DFT results

## S diffusion along the Σ5 (001) twist GB in fcc Cu
r²SCAN results
remark: this method missed its lab check; may depend on the cell's width
migration barrier of the pair of substitutional S and a vacancy on Cu sites (along [310]): 0.65 eV
migration barrier of the S interstitial or interstitialcy (along [310]): 0.48 eV
migration barrier of the S interstitial or interstitialcy (along [-130]): 0.48 eV